Task: estimate the BEEF-vdW against the same structure result for half-Heusler ZrNiSi (compare: structure).
Answer: BEEF-vdW excess energy over the more stable structure reported for the trial 133 meV atom⁻¹